Calculated properties

ZnNiSSe (space group #8)
functional: PBE
⟨d_NN⟩ (Ni site, 4-fold coordination): 2.293 Å